PbS2Se2Sn3 (space group P4/mmm) / r2SCAN+SOC (remark: doubtful: the cell and its end members may not have kept one structure) / ΔH_mix relative to Sn3PbSe4 (Pm-3m) and Sn3PbS4 (Pm-3m) 16.96 meV/atom